- Ge3Te4 (R-3m), sheet, 1 layer: BEEF-vdW (remark: doubtful) density of electronic states g(E) within roughly 0.2 eV on either side of the Fermi level 0.685 states/eV per atom
- Sc3GeTe2 (C2/c), (010) surface, 12.0 Å film: DFT-r2SCAN density of electronic states g(E) within roughly 0.2 eV on either side of the Fermi level 0.630 states/eV per atom
- HfTiS2Se2 (P2/m), sheet, 2 layers: DFT (LDA) density of electronic states g(E) within roughly 0.2 eV on either side of the Fermi level 0.129 states/eV per atom
- Mg-Sc-Ni compound MgScNi (P4/mmm), (110) face, 9.0 Å film: DFT-PBEsol density of electronic states g(E) within roughly 0.2 eV on either side of the Fermi level 0.743 states/eV per atom
- Y-Hf-Ni compound YHfNi (P4/nmm), (101) face, 14.6 Å film: DFT-HSE06 density of electronic states g(E) within roughly 0.2 eV on either side of the Fermi level 0.734 states/eV per atom
- hafnium titanium germanide HfTi2Ge2 (P4/mbm), (100) face, 10.4 Å film: r2SCAN+SOC density of electronic states g(E) within roughly 0.2 eV on either side of the Fermi level 0.877 states/eV per atom
- Ga2S2Te (R-3m), two-dimensional crystal, 2 layers: r2SCAN+D3(BJ) density of electronic states g(E) within roughly 0.2 eV on either side of the Fermi level 0.217 states/eV per atom
- LaPdGe2Si (I4mm), (100) surface, 11.1 Å film: DFT-PBEsol density of electronic states g(E) within roughly 0.2 eV on either side of the Fermi level 0.412 states/eV per atom